Formula & Symmetry & System & Functional & Remark & Result \\
\hline
subsurface fluorine occupying an interstitial position in Rh(111) & - & the most weakly bound atom of an adsorbed layer of 10.6 F atoms/nm² (6 per cell), with the others left on the surface, most stable site 2.15 to 4.3 Å deep & rev-vdW-DF2 & metastable, as a structure with a displaced host atom lies lower & F z-coordinate relative to the top atoms of the clean slab (positive towards vacuum) -2.77 angstrom; r(F–nearest Rh) 1.94 angstrom; shortest distance from this fluorine atom to another fluorine atom of the layer 5.07 angstrom; net Bader charge of F -0.63 e \\
amorphous Ga2O3 & - & 72 Ga atoms, defect-free, quenched sample 2 & r2SCAN & not checked against measurements; a learned potential made the glass & initial-state contribution to the gallium 1s binding-energy shift, averaged over the 32 atoms bonded to 4 O and referenced to the average of all gallium atoms 0.07 eV; initial-state contribution to the gallium 1s binding-energy shift, averaged over the 35 atoms bonded to 5 O and referenced to the average of all gallium atoms -0.05 eV; initial-state contribution to the gallium 1s binding-energy shift, averaged over the 5 atoms bonded to 6 O and referenced to the average of all gallium atoms -0.06 eV \\
gaseous Ir(allyl)(CO) & - & name: (allyl)(carbonyl)iridium & B2GP-PLYP-D3(BJ)//ωB97X-D3(BJ) & not checked against measurements & IE_v 7.80 eV; adiabatic ionization energy 7.65 eV; vertical electron affinity EA_v 1.05 eV; adiabatic electron affinity (AEA) 1.25 eV; vertical photodetachment energy of the anion 1.38 eV \\
pristine Mo(110) & - & O atom (bonded to Ru, and to 3 Mo of the surface; one of 3 alike) of intact adsorbed RuO4, coverage 0.89 per nm² & PBEsol ΔSCF on r2SCAN+rVV10 geometries & not checked against measurements; partly dissociated, with a bond stretched by over 18%; at best metastable, as a reacted form is lower & O 1s CLS vs. Ru-bonded O in gas-phase RuO4 (WF of the adsorbate-free surface added) -3.50 eV \\
La4B2CI5 & C2/m, No. 12 & r2SCAN structure, axes b < c < a & HSE06 + Boltzmann transport with a constant mean free path & not checked against measurements; without dispersion, so weakly bound layers or chains may lie too far apart & three-axis average of the transverse orbital MR at a field-mean free path product of 100 T nm 1.6 %; three-axis average of the transverse orbital MR at a field-mean free path product of 1000 T nm 130 %; longitudinal Lorentz-force magnetoresistance Δρ/ρ0 (three-axis mean, B × mean free path = 100 T nm) 1.4 %; longitudinal Lorentz-force magnetoresistance Δρ/ρ0 (three-axis mean, B × mean free path = 1000 T nm) 58 % \\
zinc-blende Si0.5Ge0.5 & - & Si-site B adjacent to a Si vacancy, an ordered alloy, in its lowest form at each charge & r2SCAN & the spin is unsure; not checked against measurements & minimum principal component of the elastic dipole tensor, charge state -1, Fermi level at the valence band maximum (positive for expansion) -14.8 eV; intermediate principal value of the elastic dipole tensor (positive = expansive) for charge state -1, Fermi level at the VBM -12.6 eV; largest principal value of the elastic dipole tensor in charge state -1 with the Fermi level at the VBM (positive for lattice expansion) -12.1 eV \\
slab model of the tetragonal HfO2 (100) surface (P42/nmc, free-standing, 8 cation layers) & - & indexed on a 3.6 × 3.6 × 5.2 Å cell, at -1.5% biaxial strain, bare & r2SCAN+rVV10 & not checked against measurements; the film left that phase as it relaxed, and what it became depends on the search & average bond length in cation layer 1 from the surface (averaged over both surfaces) 2.094 angstrom; average bond length in cation layer 2 from the surface (averaged over both surfaces) 2.121 angstrom; average bond length in cation layer 3 from the surface (averaged over both surfaces) 2.106 angstrom; average bond length in cation layer 4 from the surface (averaged over both surfaces) 2.114 angstrom \\
RhAl & Pm-3m & free-standing 0.84 nm thick (110) film, 4 atomic layers, 300 K, current along [001] & PBEsol on rescaled r2SCAN geometries & not checked against measurements & Sharvin conductance per unit width 8.07 G₀/nm; Sharvin conductance per unit area 0.743 ×10¹⁵ S/m²; ballistic conductance per area normalized to the bulk value 1.54; conductivity normalised by its bulk value at the same constant τ 1.21 \\
amorphous Al2O3 with 7.2 OH per nm² & - & reaction C4H10O3P* + H* → BuPO3H2 at a full inhibitor layer of butylphosphonic acid (bound by BuPO3H2 + OH* → PC4H10O3* + H2O; 5.4 per nm²), 1.11 nm² cell & ωB97M-V//r2SCAN+rVV10 & r2SCAN+rVV10 missed its lab check on layers' densities and losses; one patch of a glass that a learned potential made; other bonds change too; the slab has a lower form & reaction energy including product desorption 1.05 eV \\
6-atom titanium nucleus on the surface of monolayer MoS2 & - & lowest form found, unreacted with the surface & HSE06+D3(BJ)//r2SCAN+rVV10 & the same calculation in r2SCAN+rVV10 missed its lab check; rests on an intact structure that is metastable against reacting with the surface & island binding energy per atom with respect to well-separated adatoms (> 0 if bound) 1.02 eV; binding energy per atom relative to free atoms (positive = bound) 3.43 eV; ΔE of fission into supported clusters of size 4 and 2 1.64 eV \\
Ir(111) with one fcc-bound O atom per four top-layer Ir atoms (2×2 periodicity) & - & C atom (in C2H5; bonded to 2 H and C, and to O of the surface) of reacted GaEt3 (split into C2H5Ga (on Ir and O), C2H5 (on O) and C2H5 (on Ir)), coverage 0.98 per nm² & RPBE ΔSCF on r2SCAN+rVV10 geometries & its lab check passed, but had no case like this; other products may be lower & C 1s core-level binding energy (CLBE, Fermi-level reference, aligned to one measured peak) 285.39 eV \\
gaseous TaF4(OiPr)⁺ & - & doublet, cation of: tetrafluoro(isopropoxo)tantalum & ωB97X-D3(BJ) & - & shortest Ta–F bond length (central atom to ligand) 1.827 angstrom; largest Ta–F separation between centre and ligand 1.840 angstrom; distance between Ta and O 2.110 angstrom; θ_min(F–Ta–F) 94 degrees; maximum F–Ta–F valence angle 122 degrees; θ_min(F–Ta–O) 83 degrees \\
a free-standing (110) film of 8 cation layers cut from rutile (P42/mnm) TiO2 & - & bare & r2SCAN+rVV10 & not checked against measurements & avg. cation Bader charge, cation layer no. 1 from surface, avg. of both faces 2.31 e; avg. cation Bader charge, cation layer no. 2 from surface, avg. of both faces 2.35 e; avg. cation Bader charge, cation layer no. 3 from surface, avg. of both faces 2.35 e; avg. cation Bader charge, cation layer no. 4 from surface, avg. of both faces 2.36 e \\
ordered Hf0.5Zr0.5O2 & Pc, No. 7 & Zr vacancy, net spin 0 μB at charge -2 and 1 μB at charge -3, in a metastable form at charge -2 & HISS & a lower electronic state was found; one charge is never the lowest (negative U); one vibration describes it poorly; the host also self-traps holes; such barriers missed their lab check, and real ones can be far lower & hole capture barrier Eb (classical, CCD, initial charge state q = -3) 0.24 eV \\
pristine Ru(0001) & - & O atom (bonded to H and C, and to Ru of the surface) of intact adsorbed BuOH, coverage 0.99 per nm² & RPBE ΔSCF on r2SCAN+rVV10 geometries & not checked against measurements & core-level O 1s binding-energy shift (relative to O bonded to H and C in gaseous BuOH, after adding the adsorbate-free surface's work function) -0.82 eV \\
InGaZnO4 (amorphous, low density, 5.24 g/cm³) & - & O atom (bonded to 1 Ga and 2 Zn at 1.85 to 1.99 Å), defect-free, quenched sample 3 & r2SCAN & such values missed their lab check; a learned potential made the glass & C_Q(¹⁷O) 5.04 MHz; quadrupole asymmetry parameter η 0.69 \\
gas-phase dissociation TiCp(NH2)2 → TiCp(NH2) + NH2 & - & - & r2SCAN-D4//ωB97X-D3(BJ) & not checked against measurements & bond dissociation energy at 0 K 3.82 eV \\
gas-phase dissociation SiH3(hfac)⁺ (in loosely held pieces) → SiH3⁺ + hfac & - & hfac: hexafluoroacetylacetonato & ωB97M-V//ωB97X-D3(BJ) & not checked against measurements & 0 K dissociation energy 2.93 eV \\
aqueous half-reaction [MoOF4(OH)]²⁻ + H⁺ + e⁻ ⇌ [MoF4(OH)2]²⁻ & - & - & ωB97M-V/SMD//B3LYP-D4 with no outer waters & this method missed its lab check; the method's mean absolute error on like measurements is 0.49 V & standard electrode potential vs SHE -0.21 V \\
amorphous gallium zinc oxide with an atomic Ga:Zn ratio of 1:5 & - & Zn atom (neighbours O at 1.98, 2.03, 2.06 and 2.08 Å; H at 1.80 Å; nearest metal Zn at 2.86 Å; 1.8 Å from the defect) at interstitial H (charge 0; as H on metal; nearest metals Zn at 1.7 Å, Zn at 1.8 Å, Zn at 3.0 Å, Zn at 3.2 Å and Zn at 3.3 Å) & LAK on r2SCAN geometries & a learned potential made the glass; the isotropic part lacks core polarization; this form is never the stable one in HSE06 & isotropic ⁶⁷Zn hyperfine coupling constant -36.5 MHz; ⁶⁷Zn hyperfine coupling Axx (smallest-magnitude principal value) -22.9 MHz; ⁶⁷Zn hyperfine principal value (intermediate in magnitude) -37.9 MHz; zinc-67 principal hyperfine parameter A of largest magnitude -48.6 MHz \\
dissociative electron attachment to gas-phase SiCl2(SH) yielding Cl⁻ and SiCl(SH) & - & - & r2SCAN-D4//ωB97X-D3(BJ) & not checked against measurements & thermodynamic threshold (T = 0 K) -0.48 eV \\
the 180° domain wall on (21-30) in wurtzite CdS & - & an IDB* with a kink every 2½ cells, whose step moves those kinks, at +3% biaxial strain across the polar axis & r2SCAN+rVV10 & not checked against measurements; small changes of the gap are unreliable & calculated band gap (of a single domain, on the supercell's k-mesh) 1.51 eV; calculated band gap (with the walls, on the supercell's k-mesh) 1.51 eV; VBM energy measured from the VBM of a single domain 0.01 eV; conduction-band edge shift relative to a single domain 0.01 eV \\
gaseous PCl2(NEt2) & - & name: dichloro(diethylamino)phosphine & PBE0-D3(BJ)//ωB97X-D3(BJ) & not checked against measurements & IE_v 8.90 eV; adiabatic electron affinity (AEA) 0.85 eV; vertical photodetachment energy of the anion 3.11 eV \\
gas-phase dissociative ionization e⁻ + AgCl(CNMe) → Ag(CNMe)⁺ + Cl + 2 e⁻ & - & CNMe: methyl isocyanide & B2GP-PLYP-D3(BJ)//ωB97X-D3(BJ) & not checked against measurements & thermodynamic threshold (T = 0 K) 9.94 eV \\
Si2N2O on Si(001) & - & Si dangling bond (backed by three Si, a centre of the Pb family) near the interface, 0.8 Å into the Si from interface 1, total charge -1, reaction: Si-H + H in a bond of the channel → bare Si + H2 & HISS & one path at one site in one model; the bonds that change differ from those named; the same calculation in HSE06 missed its lab check & activation energy of the forward reaction 1.25 eV; energy of the transition state relative to the final state 0.43 eV; total-energy change from initial to final state 0.82 eV \\
bare W(110) surface & - & reaction C4H11OSi* + H2O → SiMe3(OMe) + OH* at a full inhibitor layer of methoxytrimethylsilane (bound by SiMe3(OMe) → SiC4H11O* + ½ H2; 2.7 per nm²), 1.48 nm² cell, gas at 10 Pa & transition-state theory on r2SCAN+rVV10 & this method missed its lab check on layers' densities and losses; some of the layer's molecules broke further as it was packed; the loss may only thin the layer & log10 of the net rate per site in s⁻¹ at 150 °C, ignoring competing reactions -1.8; log10 of the net rate per site in s⁻¹ at 250 °C, ignoring competing reactions -1.5; log10 of the net rate per site in s⁻¹ at 350 °C, ignoring competing reactions -1.3; log10 of the net rate per site in s⁻¹ at 450 °C, ignoring competing reactions -1.2 \\
alpha-quartz silicon dioxide & - & Si-site Al adjacent to interstitial H, charge -1, spin 1/2, about C1 symmetry & PBEsol on HSE06 geometries & this charge is never the stable one & combined contribution of all aluminum atoms to the net spin magnetisation 0.00 electrons; combined contribution of all hydrogen atoms to the net spin magnetisation 0.79 electrons; combined contribution of all oxygen atoms to the net spin magnetisation 0.20 electrons; combined contribution of all silicon atoms to the net spin magnetisation 0.01 electrons \\
gaseous [AlBr3]2 & - & name: aluminium tribromide dimer & ωB97M-V without VV10//ωB97X-D3(BJ) & not checked against measurements & mean static electronic polarisability 25.1 Å³ \\
dissociative electron ionisation of an isolated SnO(OH) molecule into SnO⁺, neutral OH and 2 outgoing electrons & - & - & B2GP-PLYP-D3(BJ)//ωB97X-D3(BJ) & not checked against measurements & thermodynamic threshold (T = 0 K) 11.45 eV \\
gas-phase reaction ReBr(CO)5 → ReBr(CO)4 + CO & - & - & r2SCAN-D4//PBE0-D3(BJ) & not checked against measurements & bond strength as the dissociation enthalpy at T = 298 K 136.5 kJ mol⁻¹ \\
Ar–Sb pair (neutral atoms, isolated) & - & lowest electronic state found, positive if the Sb end is positive & scalar-relativistic r2SCAN & - & dipole moment with the atoms 1.2 Å apart -4.70 D; dipole moment with the atoms 1.3 Å apart -4.89 D; dipole moment with the atoms 1.4 Å apart -4.89 D; dipole moment with the atoms 1.5 Å apart -4.78 D; dipole moment with the atoms 1.6 Å apart -4.60 D; dipole moment with the atoms 1.8 Å apart -4.11 D \\
elementary step *Al(CH3CH(CH2)CH3)2I → *Al(CH3CH(CH2)CH3)2 + *I over the Al-terminated Al3Ti (110) facet & - & - & harmonic transition-state theory on RPBE//rev-vdW-DF2 & no saddle, as the path falls straight to the products; further bonds break past the saddle & log10 of the forward rate constant in s⁻¹ at 200 °C 12.8; log10 of the forward rate constant in s⁻¹ at 300 °C 12.8; log10 of the forward rate constant in s⁻¹ at 400 °C 12.8; common logarithm of the rate constant of the back reaction in s⁻¹ per site, at 300 °C and unit coverages 8.7; reactive sticking coefficient at 300 °C (log10) -6.3 \\